Calculated properties

- SnGe7Se7Te (Pmm2): r2SCAN unit-cell edge length a 3.937 angstrom, cell parameter along the b axis 11.54 angstrom, lattice constant c 8.688 angstrom
- TiSn3NbS10 (P3m1, no. 156), neutral Ti_Sn (site 2 of 3), 45-atom host supercell, chemical potentials taken from the elemental phases: SOGGA (remark: doubtful: it includes the strain energy of another functional's geometry) defect formation energy -2.0 eV
- LiFeO3 (P1, no. 1), Mn_Fe (site 2 of 2), 1 out of 6: HISS (remark: not the ground state) calculated widest band gap in the vicinity of the Fermi level 2.079 eV, calculated energy of the lowest unoccupied state relative to the highest occupied state 2.079 eV, total spin moment ms of the cell 17 μB, highest spin moment of any atom 2.789 μB
- P2WO8, Si_P in a sheet, 1 out of 6: r2SCAN calculated widest band gap in the vicinity of the Fermi level 1.927 eV
- RuPdP (F-43m), (110) surface, 9.8 Å film: optB88-vdW electron work function 4.9 eV
- BiTeS2O (P4/nmm, no. 129), neutral V_Bi, 40-atom host supercell: HSE06 mean density of states in a window of roughly ±0.4 eV centred on EF 0.217 states/eV per atom
- AgPdZnSi2 (C2, no. 5): HSE06 volume per atom 17 Å³/atom
- K5AuCl4 (C2/m, no. 12): LDA electron band mass 0.57 mₑ